DFT results

Compound	Symmetry	Method	Result
AsSc$_{2}$Te	P6$_{3}$/mmc	r²SCAN	states at Fermi level with spin-orbit coupling 0.54 per eV per atom
Al$_{3}$Pt$_{2}$	P$\bar{3}$m1	r²SCAN	states at Fermi level with spin-orbit coupling 0.17 per eV per atom; cohesive energy with spin-orbit coupling 5.28 eV/atom
CePt2	Fd-3m	r²SCAN	states at Fermi level with spin-orbit coupling 0.65 per eV per atom
MnP-type PtSi	-	r²SCAN	states at Fermi level with spin-orbit coupling 0.23 per eV per atom; cohesive energy with spin-orbit coupling 5.56 eV/atom